Computed values

Al substituting for Mo at the (114)[1-10] symmetric tilt grain boundary in C11b MoSi2, one solute atom per 0.81 nm²
functional: RPBE
remark: not checked against measurements
lowest segregation energy, referenced to a substitutional site in bulk MoSi2 (negative values favour segregation): -1.60 eV

Al on the Mo site at the coincidence interface between tetragonal MoSi2(110) and Ti-terminated TiN(111), solute coverage 1 atom per 0.71 nm², 4:9 coincidence cell, 0.1° rotation, TiN strained 0.9% and 0.6%
functional: RPBE
remark: not checked against measurements; an idealized interface, with no sites tried inside the TiN
lowest segregation energy, referenced to a substitutional site in bulk MoSi2 (negative values favour segregation): -2.21 eV